Calculated properties

r2SCAN+rVV10 run on TlZnInCl4 in P21/m finished: electron density of states mass = 0.88 m_e, effective density of conduction states at 300 K = 2.1e+19 per cm³, distance to the next conduction band = 0.14 eV, hole mass = 1.6 m_e, hole density of states mass = 3.0 m_e, effective density of valence states at 300 K = 1.3e+20 per cm³
r2SCAN run on C6H17AsN2O5 in P-1 finished: r2SCAN gap without the coupling = 4.52 eV
r2SCAN run on Na4Pu3AsS8 in R-3m finished: electron mass (in the ab plane) = 6.5 m_e
r2SCAN run on MnRhCu2 in P4/mmm finished: magnetic moment = 0.00 μB/atom
r2SCAN+rVV10 run on C16H18NO3P in P-1 finished: electron effective mass = 8.30 m_e
r2SCAN run on Fe2CuZn in Cmm2 finished: states at the Fermi level per eV per atom of its element (Fe 3d) = 0.42, states at the Fermi level per eV per atom of its element (Cu 3d) = 0.10, states at the Fermi level per eV per atom of its element (Zn 3d) = 0.008
r2SCAN run on HfPdCuSi2 in I-4m2 finished: formation energy = -0.60 eV/atom
r2SCAN shifted to the HSE06 gap run on Ca3Cu3(PO4)4 in P21/c finished: refractive index at long wavelengths = 1.69, electronic permittivity = 2.86, refractive index at 589 nm = 1.72, birefringence at long wavelengths = 0.089, birefringence at 589 nm = 0.103, Abbe number = 35